First-principles data

At the RPBE on rescaled r2SCAN geometries level, a helium interstitial in CoSi in P2₁3 (p(He) = 1 bar, compound formation neglected) (remark: not checked against measurements) shows a log10 of the solubility in He atoms per host atom (100 °C) of -85.3, a log10 of the solubility in He atoms per host atom (400 °C) of -50.0 and a log10 of the solubility in He atoms per host atom (800 °C) of -33.6. According to r2SCAN+rVV10 on rescaled r2SCAN geometries, a helium interstitial in WSi₂ in I4/mmm (p(He) = 1 bar, compound formation neglected) (remark: not checked against measurements) has a log10 of the solubility in He atoms per host atom (100 °C) of -86.6, a log10 of the solubility in He atoms per host atom (400 °C) of -51.0 and a log10 of the solubility in He atoms per host atom (800 °C) of -34.6. At the r²SCAN level, He trapped at a vacancy in W in Pm-3n (the lowest of the inequivalent W sites, vacancies in equilibrium, under 1 bar of He, if no compound forms) (remark: not checked against measurements) shows a log10 of the solubility in He atoms per host atom (100 °C) of -81.8, a log10 of the solubility in He atoms per host atom (400 °C) of -48.1 and a log10 of the solubility in He atoms per host atom (800 °C) of -32.4.